DFT-PBE predicts that AuBaSi (P-6m2) has an enthalpy of formation of -0.60 eV/atom.
DFT-r2SCAN predicts that LiBaCO3F (P-6) has an enthalpy of formation of -2.61 eV/atom.
DFT-PBE predicts that KICl2 (P63/mmc) has a calculated energy band gap of 1.58 eV.
DFT-HSE06 gives BaCa2PN (Cc) a calculated energy band gap of 1.91 eV.
r2SCAN+rVV10 predicts that AlIr2Lu2 (Immm) has a net spin moment of 0.00 Bohr magnetons per atom.
DFT-HSE06 predicts that HfCaBr6 (P-31m) has a calculated minimum direct band gap of 3.77 eV.
r2SCAN+rVV10 predicts that SnP2S6 (R3) has an enthalpy of formation of -0.37 eV/atom.
DFT-r2SCAN predicts that ThAl2YbO6 (Pmn21) has a rigidity modulus of 115 GPa and an elastic modulus (E) of 290 GPa.
a constant relaxation time in r2SCAN with spin-orbit coupling gives Bi2SeCl (R-3m) (temperature: 300) a Seebeck coefficient S at room temperature and zero doping of -18 uV/K.
DFT-HSE06 gives Cs3H3S2 (P4/mmm) a calculated energy band gap of 3.91 eV.
DFT-r2SCAN predicts that Cu2Li3SbO6 (Fddd) has a volumetric mass density of 5.26 g/cm^3, an energy relative to competing phases of 47 meV per atom and a cohesive energy Ec of 4.22 eV/atom.
DFT-r2SCAN gives Ga5CuSe8 (P-42m) an enthalpy of formation of -0.67 eV/atom.
DFT-HSE06 gives KHF2 (Pnnm) a calculated minimum direct band gap of 8.98 eV.
DFT-r2SCAN predicts that CdBi2S3Cl2 (C2/m) has a volumetric mass density of 5.83 g/cm^3 and a cohesive energy Ec of 2.88 eV/atom.
DFT-r2SCAN predicts that CuI (P-3m1) has an average electron effective mass of 0.24 m_e. Experiment gives CuI (F-43m) an electron mass of 0.33 m_e (from emission band temperature shift, exciton-electron collision emission).
DFT-r2SCAN gives BaSb2O6 (P-31m) a volumetric mass density of 5.56 g/cm^3, an energy relative to competing phases of -155 meV per atom and a cohesive energy Ec of 4.76 eV/atom.
r2SCAN, from the Fermi surface gives Al2NbTi (P4/mmm) a ⟨ωp⟩ of 5.26 eV.
r2SCAN+rVV10 predicts that AgCs2PS4 (C2) has a volume per atom of 30.4 A^3/atom.
the Wannier-Mott model (on r2SCAN's masses and permittivity) predicts that Ga2InP4H3 (Cmc21) has an exciton radius in the hydrogenic Wannier-Mott model of 30.4 angstrom and an excitonic binding energy EB from the Mott–Wannier model of 0.032 eV.
G0W0@r2SCAN gives BaAg2Se2 (P-3m1) (start: r²SCAN) a smallest direct energy gap from single-shot GW with r²SCAN orbitals and eigenvalues of 1.71 eV and a difference between the direct and fundamental band gaps (G0W0 from r2SCAN) of 0.00 eV.
r2SCAN+rVV10 gives ZrO2 (P21/m) a volumetric mass density of 5.83 g/cm^3 and a cohesive energy Ec of 7.67 eV/atom. Experimentally, ZrO2 (monoclinic, P21/c) has a density of 5.83 g/cm³ (theoretical (fully dense)) and a cohesive energy of 7.562 eV per atom (0 K).
G0W0@r2SCAN (with r2SCAN's spin-orbit coupling added) predicts that Te2SeO7 (Pmn21) has a calculated minimum direct band gap (G0W0+SOC) of 5.27 eV and a smallest vertical gap minus band gap by single-shot GW including spin-orbit effects of 0.10 eV.
r2SCAN+rVV10 predicts that Zn2PtTi (Fm-3m) has a volume per atom of 14.1 A^3/atom.
DFT-PBEsol predicts that LiBi (P4/mmm) has an ωln including spin–orbit interaction of 7.7 meV, an intrinsic London penetration depth including spin-orbit interaction of 36 nm, a superconducting coherence length in the clean limit, including spin-orbit coupling of 694 nm, a relative width of the superconducting gap distribution on the Fermi surface (SOC included) of 28 % and a λep⟨(ħω)²⟩ including spin–orbit effects of 91 meV².